DFT results

DFT (r2SCAN) predicts that a Cl_Te center in monoclinic In3SbTe2 (No. 12) (1 in every 10 substituted) has an average DOS within approximately ±0.4 eV of the Fermi level of 0.306 states/eV per atom. hybrid DFT (HSE06) gives a neutral Y-on-In antisite in Y4InSnC2 (P-6m2) (32-atom cell) an average DOS within approximately ±0.4 eV of the Fermi level of 0.319 states/eV per atom.